{"compound": "TiPt₄Ni₃Si₈ (titanium platinum nickel silicide)", "space_group": "No. 6", "system": "Ru atom occupying a Pt lattice site (site 2 of 4), 1 in 8", "method": "optPBE-vdW", "N(E) within ~0.4 eV of EF [states/eV per atom]": 0.413}
{"compound": "Ga6N3P2As", "space_group": "Pm", "system": "Zn substituting for Ga (site 4 of 6), 1 in 12", "method": "r2SCAN+D3(BJ)", "N(E) within ~0.4 eV of EF [states/eV per atom]": 0.072}
{"compound": "Au", "space_group": "No. 12", "system": "substitutional Pd atom (site 2 of 2), 1 in 27", "method": "hybrid DFT (HSE06)", "remark": "doubtful", "N(E) within ~0.4 eV of EF [states/eV per atom]": 0.196}
{"compound": "intermetallic Pd₇Al", "space_group": "No. 225", "system": "neutral Pd monovacancy (next to 2 Al and 10 Pd), 32-atom cell", "method": "BLYP", "N(E) within ~0.4 eV of EF [states/eV per atom]": 1.117}
{"compound": "In3GaTe4", "space_group": "Pmmm", "system": "neutral Te interstitial, 32-atom cell", "method": "DFT (r2SCAN)", "N(E) within ~0.4 eV of EF [states/eV per atom]": 0.377}
{"compound": "Ag₂SnAsSe₄", "space_group": "No. 1", "method": "r2SCAN+D3(BJ)-ATM", "remark": "doubtful: the cell's symmetry or starting geometry may have kept it from a lower structure", "N(E) within ~0.4 eV of EF [states/eV per atom]": 0.378}
{"compound": "MgPd3Au3", "space_group": "P63/m", "method": "r2SCAN+SOC", "N(E) within ~0.4 eV of EF [states/eV per atom]": 0.311}
{"compound": "TaW5Mo2", "space_group": "I4/mmm", "system": "neutral Ta vacancy, 32-atom cell", "method": "hybrid DFT (HSE06)", "N(E) within ~0.4 eV of EF [states/eV per atom]": 0.412}
{"compound": "La2Ag4ZnAl3", "space_group": "C222", "system": "neutral La interstitial, 30-atom cell", "method": "optB88-vdW", "N(E) within ~0.4 eV of EF [states/eV per atom]": 0.555}
{"compound": "intermetallic Au₂Cu", "space_group": "No. 139", "system": "Pd atom occupying an Au lattice site, 1 in 18", "method": "HISS", "remark": "doubtful: the cells may differ in a second way, such as a distortion that only some of them made, so their differences needn't come from the stated change", "N(E) within ~0.4 eV of EF [states/eV per atom]": 0.195}
{"compound": "TaRuO₄ (tantalum ruthenium oxide)", "space_group": "No. 109", "method": "r2SCAN+rVV10", "N(E) within ~0.4 eV of EF [states/eV per atom]": 0.223, "DOS spin polarization near EF [%]": -40.15, "highest spin magnetic moment among all atomic sites [μB]": 0.662}
{"compound": "FeMnPtPd₂Ni₃", "space_group": "No. 6", "method": "AM05", "N(E) within ~0.4 eV of EF [states/eV per atom]": 1.085, "DOS spin polarization near EF [%]": -43.22, "highest spin magnetic moment among all atomic sites [μB]": 3.458}